First-principles data

With HSE06 on r2SCAN geometries, we obtain for an O atom (bonded to 1 In and 2 Ga; 2.72 Å from the defect) at an O vacancy (charge 0; the missing O was bonded to 3 In and 1 Ga; nearest metals In at 1.5 Å, In at 2.1 Å, In at 2.4 Å, Ga at 2.8 Å and In at 3.7 Å) in melt-quenched amorphous InGaZnO$_{4}$ (quench rate 270 K/ps) (remark: such values missed their lab check; a learned potential made the glass) a C_Q(¹⁷O) of 6.50 MHz.
With LAK on r2SCAN geometries, we obtain for an O atom (neighbours Zn at 2.02 Å (which has 5 O), In at 2.12 Å (5 O), In at 2.19 Å (6 O), In at 2.23 Å (6 O); 2.54 Å from the defect) at an O vacancy (charge 0; the missing O was bonded to 4 In; nearest metals In at 1.7 Å, In at 2.3 Å, In at 2.6 Å, In at 2.7 Å and Ga at 3.4 Å) in amorphous oxide with a metal composition of In:Ga:Zn = 10:1:1 (remark: such values missed their lab check; a learned potential made the glass; it may ionize in a larger cell) a C_Q(¹⁷O) of -1.19 MHz and a η (EFG) of 0.56.
With HSE06 on r2SCAN geometries, we obtain for an O atom (neighbours Ga at 1.81 Å (which has 4 O), Ga at 1.83 Å (4 O), In at 2.19 Å (6 O); 1.63 Å from the defect) at an O vacancy (charge +2; the missing O was bonded to 1 In and 3 Ga; nearest metals In at 2.0 Å, Ga at 2.3 Å, Ga at 2.5 Å, Ga at 2.6 Å and Ga at 2.9 Å) in In-Ga-O in the amorphous phase (In:Ga at. ratio 1:1) (remark: such values missed their lab check; a learned potential made the glass) a C_Q(¹⁷O) of 4.47 MHz and a η (EFG) of 0.78.
With LAK on r2SCAN geometries, we obtain for an O atom (bonded to 3 In; 3.61 Å from the defect) at interstitial H (charge +1; as a hydroxyl; nearest metals In at 2.5 Å, Ga at 2.6 Å, In at 2.7 Å, In at 2.7 Å and In at 2.8 Å) in amorphous oxide with a metal composition of In:Ga:Zn = 3:1:1 (remark: such values missed their lab check; a learned potential made the glass) a C_Q(¹⁷O) of 4.29 MHz.
With DFT-r2SCAN, we obtain for an O atom (bonded to 3 Zn; 3.04 Å from the defect) at interstitial H (charge -1; as a hydroxyl; nearest metals Ga at 2.3 Å, Zn at 2.4 Å, Zn at 2.7 Å, Zn at 2.8 Å and In at 3.0 Å) in amorphous In-Ga-Zn oxide (In:Ga:Zn = 1:3:6) (remark: such values missed their lab check; a learned potential made the glass; metals trap two of the electrons, and in HSE06 such forms are almost never as stable as charge +1) a C_Q(¹⁷O) of 4.89 MHz and a η (EFG) of 0.48.
With LAK on r2SCAN geometries, we obtain for an O atom (bonded to 3 In and 1 Zn; 3.08 Å from the defect) at interstitial H (charge -1; as a hydroxyl; nearest metals Ga at 2.3 Å, Zn at 2.5 Å, Ga at 2.6 Å, In at 2.8 Å and In at 2.8 Å) in amorphous In-Ga-Zn oxide (In:Ga:Zn = 3:2:1) (remark: such values missed their lab check; a learned potential made the glass; metals trap two of the electrons, and in HSE06 such forms are almost never as stable as charge +1; includes a lasting rearrangement of the glass) a C_Q(¹⁷O) of 2.85 MHz.
Calculations on an O atom (bonded to 2 In and 2 Zn; 3.45 Å from the defect) at interstitial H (charge +1; as a hydroxyl; nearest metals In at 2.5 Å, In at 2.7 Å, In at 2.7 Å, Zn at 2.8 Å and Zn at 3.0 Å) in amorphous In-Ga-Zn oxide (In:Ga:Zn = 5:1:6) with DFT-r2SCAN (remark: such values missed their lab check; a learned potential made the glass) yield a C_Q(¹⁷O) of 1.89 MHz and a η (EFG) of 0.12.
Calculations on an O atom (bonded to 1 In, 1 Ga and 1 Zn; 3.59 Å from the defect) at interstitial H (charge -1; as a hydroxyl; nearest metals Ga at 2.4 Å, Ga at 2.5 Å, Ga at 2.5 Å, Ga at 2.7 Å and In at 3.3 Å) in amorphous oxide with a metal composition of In:Ga:Zn = 1:3:2 with HSE06 on r2SCAN geometries (remark: such values missed their lab check; a learned potential made the glass; it may ionize in a larger cell; metals trap two of the electrons, and in HSE06 such forms are almost never as stable as charge +1) yield a C_Q(¹⁷O) of -4.58 MHz.
With LAK on r2SCAN geometries, we obtain for an O atom (bonded to 4 In at 2.11 to 2.23 Å) in amorphous form of In$_{2}$O$_{3}$ (defect-free, quenched sample 1) (remark: such values missed their lab check; a learned potential made the glass; the sign means little, as η is near 1) a C_Q(¹⁷O) of -1.96 MHz.
Calculations on an O atom (bonded to 1 In and 2 Ga; 2.66 Å from the defect) at interstitial H (charge +1; as a hydroxyl; nearest metals In at 2.3 Å, Ga at 2.6 Å, In at 2.6 Å, In at 2.7 Å and Ga at 2.9 Å) in amorphous oxide with a metal composition of In:Ga:Zn = 2:2:1 with LAK on r2SCAN geometries (remark: such values missed their lab check; a learned potential made the glass) yield a C_Q(¹⁷O) of 4.75 MHz.
With r2SCAN with semicore states, we obtain for an O atom (bonded to 2 Ga and 1 Zn at 1.83 to 1.87 Å) in amorphous oxide with a metal composition of In:Ga:Zn = 1:1:2 (defect-free, quenched sample 2) (remark: such values missed their lab check; a learned potential made the glass) a C_Q(¹⁷O) of 5.41 MHz.
Calculations on an O atom (bonded to 4 Zn at 1.95 to 2.03 Å) in In-Zn-O in the amorphous phase (In:Zn at. ratio 1:5) (defect-free, quenched sample 1) with DFT-r2SCAN (remark: such values missed their lab check; a learned potential made the glass) yield a C_Q(¹⁷O) of -2.14 MHz and a η (EFG) of 0.88.
Calculations on an O atom (bonded to 2 In and 2 Zn at 1.96 to 2.31 Å) in amorphous oxide with a metal composition of In:Ga:Zn = 4:1:1 (defect-free, quenched sample 4) with DFT-r2SCAN (remark: such values missed their lab check; a learned potential made the glass) yield a C_Q(¹⁷O) of 1.04 MHz and a η (EFG) of 0.49.
With LAK on r2SCAN geometries, we obtain for an O atom (bonded to 2 In, 1 Ga and 1 Zn; to 2 In and 1 Zn without the defect; 3.06 Å from the defect) at an O vacancy holding two H (charge +2; as one H on metal and a hydroxyl; the missing O was bonded to 4 In; nearest metals In at 2.1 Å, In at 2.3 Å, In at 2.6 Å, In at 2.6 Å and In at 3.3 Å) in amorphous oxide with a metal composition of In:Ga:Zn = 4:2:3 (remark: such values missed their lab check; a learned potential made the glass; the sign means little, as η is near 1) a C_Q(¹⁷O) of -1.94 MHz.
Calculations on an O atom (bonded to 4 Zn; 2.65 Å from the defect) at an O vacancy holding one H (charge -1; as H on metal; the missing O was bonded to 1 In and 3 Zn; nearest metals Zn at 1.5 Å, Zn at 1.7 Å, Zn at 1.8 Å, Zn at 2.6 Å and Zn at 2.9 Å) in In-Zn-O in the amorphous phase (In:Zn at. ratio 1:3) with LAK on r2SCAN geometries (remark: such values missed their lab check; a learned potential made the glass; metals trap two of the electrons, and in HSE06 such forms are almost never as stable as charge +1) yield a C_Q(¹⁷O) of 3.85 MHz.
With HSE06 on r2SCAN geometries, we obtain for an O atom (bonded to 2 In and 2 Zn at 1.91 to 2.35 Å) in amorphous In-Ga-Zn oxide (In:Ga:Zn = 5:1:3) (defect-free, quenched sample 1) (remark: such values missed their lab check; a learned potential made the glass) a C_Q(¹⁷O) of 3.75 MHz.
With LAK on r2SCAN geometries, we obtain for an O atom (bonded to 2 Ga and 1 Zn; 3.28 Å from the defect) at interstitial H (charge +1; as a hydroxyl; nearest metals Ga at 2.4 Å, Ga at 2.4 Å, Ga at 2.9 Å, Ga at 3.1 Å and Ga at 3.7 Å) in Ga-Zn-O in the amorphous phase (Ga:Zn at. ratio 1:1) (remark: such values missed their lab check; a learned potential made the glass) a C_Q(¹⁷O) of 4.85 MHz.
With HSE06 on r2SCAN geometries, we obtain for an O atom (bonded to 2 In and 1 Ga at 1.85 to 2.12 Å) in amorphous In-Ga oxide (In:Ga = 3:1) (defect-free, quenched sample 2) (remark: such values missed their lab check; a learned potential made the glass) a C_Q(¹⁷O) of 4.79 MHz.
Calculations on an O atom (bonded to 1 In, 1 Ga and 1 Zn; 1.89 Å from the defect) at interstitial H (charge +1; as a hydroxyl; nearest metals In at 2.5 Å, Ga at 2.7 Å, In at 2.7 Å, In at 2.8 Å and In at 3.1 Å) in amorphous In-Ga-Zn oxide (In:Ga:Zn = 2:1:1) with HSE06 on r2SCAN geometries (remark: such values missed their lab check; a learned potential made the glass) yield a C_Q(¹⁷O) of 3.90 MHz.
Calculations on an O atom (bonded to 1 In and 3 Zn; 3.33 Å from the defect) at interstitial H (charge +1; as a hydroxyl; nearest metals Zn at 2.2 Å, Ga at 2.5 Å, Ga at 2.8 Å, Zn at 2.8 Å and In at 3.0 Å) in amorphous oxide with a metal composition of In:Ga:Zn = 3:1:2 with LAK on r2SCAN geometries (remark: such values missed their lab check; a learned potential made the glass) yield a C_Q(¹⁷O) of -1.98 MHz.
Calculations on an O atom (bonded to 4 Zn; 2.76 Å from the defect) at interstitial H (charge -1; as a hydroxyl; nearest metals Zn at 2.5 Å, Zn at 2.5 Å, Zn at 2.6 Å, Zn at 2.6 Å and Zn at 3.1 Å) in amorphous Ga-Zn oxide (Ga:Zn = 1:5) with LAK on r2SCAN geometries (remark: such values missed their lab check; a learned potential made the glass; metals trap two of the electrons, and in HSE06 such forms are almost never as stable as charge +1; includes a lasting rearrangement of the glass) yield a C_Q(¹⁷O) of 3.28 MHz.
Calculations on an O atom (bonded to 4 Ga; 3.31 Å from the defect) at an O vacancy (charge 0; the missing O was bonded to 2 Ga and 2 Zn; nearest metals Ga at 1.5 Å, Ga at 1.7 Å, Zn at 2.5 Å, Zn at 2.6 Å and Ga at 3.3 Å) in amorphous Ga-Zn oxide (Ga:Zn = 5:1) with HSE06 on r2SCAN geometries (remark: such values missed their lab check; a learned potential made the glass) yield a C_Q(¹⁷O) of -2.87 MHz.
Calculations on an O atom (bonded to 3 Ga at 1.86 to 1.90 Å) in amorphous form of Ga$_{2}$O$_{3}$ (defect-free, quenched sample 1) with DFT-r2SCAN (remark: such values missed their lab check; a learned potential made the glass) yield a C_Q(¹⁷O) of 6.40 MHz and a η (EFG) of 0.41.